Simulation summary

With r2SCAN+rVV10 with HSE06 band edges, we obtain for a La substitutional on Ba in Al2 As4 Ba2 Ca1 in C2/m, monoclinic (in the growth environment that most promotes this defect) a defect formation energy E^f for a mid-gap Fermi level of 0.48 eV. Calculations on the (001) facet of alpha-Mg$_{2}$V$_{2}$O$_{7}$ in P2$_{1}$/c, monoclinic (O (out of MgVO) termination above half a plane of O, MgV (out of MgVO) and O) with r²SCAN yield an occupied surface-state level above the bulk VBM of 0.79 eV and a mean in-plane tensile surface stress of 0.6 N/m. With HSE06, we obtain for interstitial O in α-Ga$_{2}$O$_{3}$ in R-3c, rhombohedral a transition level ε(2+/+) measured from the VBM of 0.46 eV, a transition level ε(2+/+) measured down from the CBM of 4.17 eV, a transition level ε(+/0) measured from the VBM of 1.33 eV, a donor ionization energy (+/0) of 3.29 eV, a transition level ε(0/2-) measured from the VBM of 3.52 eV and a transition level ε(0/2-) measured down from the CBM of 1.10 eV. With r²SCAN, we obtain for the (201) facet of Cu1 Mg1 O2 in Cmme, orthorhombic (O termination above Cu$_{2}$Mg$_{2}$O$_{2}$) a surface energy γ of 0.94 J m-2.